{"compound": "Mg₂Ta₂O₇", "space_group": "P-1", "method": "r²SCAN", "hole polaron mass [m_e]": 14}
{"compound": "MgBe₂S₃", "space_group": "Cc", "method": "r²SCAN", "hole polaron mass [m_e]": 1.4}
{"compound": "CdZnTe₂", "space_group": "I-42d", "method": "r2SCAN+rVV10 and r2SCAN", "hole polaron mass [m_e]": 0.59}
{"compound": "defect chalcopyrite ZnIn₂Se₄", "method": "r2SCAN+rVV10 and r2SCAN", "hole polaron mass [m_e]": 0.72}
{"compound": "Bi₂Ti₂O₇", "space_group": "C2/m", "method": "r²SCAN", "hole polaron mass [m_e]": 5.4}
{"compound": "Ca₄Ta₆O₁₉", "space_group": "I23", "method": "r²SCAN", "hole polaron mass [m_e]": 9.3}
{"compound": "Sr₂Ca₂As₂O", "space_group": "I4/mmm", "method": "r2SCAN+rVV10 and r2SCAN", "hole polaron mass [m_e]": 0.77}
{"compound": "BeCdSn₂As₄", "space_group": "I-4", "method": "r2SCAN+rVV10 and r2SCAN", "hole polaron mass [m_e]": 0.29}
{"compound": "Cu₂ScAlO₄", "space_group": "P-3m1", "method": "r²SCAN", "hole polaron mass [m_e]": 7.0}
{"compound": "La₄O₄S₃", "space_group": "Amm2", "method": "r²SCAN", "hole polaron mass [m_e]": 4.3}
{"compound": "ZnIn₂SnP₄", "space_group": "I-42m", "method": "r²SCAN", "hole polaron mass [m_e]": 0.47}
{"compound": "claudetite (As2O3)", "space_group": "P21/c", "method": "r2SCAN+rVV10 and r2SCAN", "hole polaron mass [m_e]": 7.3}
{"compound": "Ca₄P₆N₁₂S", "space_group": "I-43m", "method": "r²SCAN", "hole polaron mass [m_e]": 8.5}
{"compound": "Ag₂Ga₂Te₃Se", "space_group": "C2", "method": "r2SCAN+rVV10 and r2SCAN", "hole polaron mass [m_e]": 0.28}
{"compound": "cubic Li₃Sb", "method": "r²SCAN", "hole polaron mass [m_e]": 0.43}
{"compound": "Sc₃IrO₆", "space_group": "R-3", "method": "r²SCAN", "hole polaron mass [m_e]": 8.9}
{"compound": "Li2CaGeO4", "space_group": "I-42m", "method": "r²SCAN", "hole polaron mass [m_e]": 11}
{"compound": "chalcopyrite CuAlS₂", "space_group": "I-42d", "method": "r²SCAN", "hole polaron mass [m_e]": 1.6}
{"compound": "MgZnCo₄S₈", "space_group": "F-43m", "method": "r²SCAN", "hole polaron mass [m_e]": 3.0}
{"compound": "InAl₂As₃", "space_group": "Cc", "method": "r2SCAN+rVV10 and r2SCAN", "hole polaron mass [m_e]": 0.52}
{"compound": "Y₃SbO₇", "space_group": "Cmcm", "method": "r²SCAN", "hole polaron mass [m_e]": 5.7}
{"compound": "BaInAlTe₄", "space_group": "P4/nbm", "method": "r2SCAN+rVV10 and r2SCAN", "hole polaron mass [m_e]": 1.2}
{"compound": "Mg2Si2AsP3", "space_group": "C2", "method": "r²SCAN", "hole polaron mass [m_e]": 0.49}
{"compound": "mullite-type Bi₂Al₄O₉", "method": "r²SCAN", "hole polaron mass [m_e]": 6.0}